First-principles data

[DFT-r2SCAN] zinc-blende ZnSe [F-43m, no. 216], Ga_Zn defect, charge +1: on-site force constant of Ga (in any direction) = 9.4 eV/Å²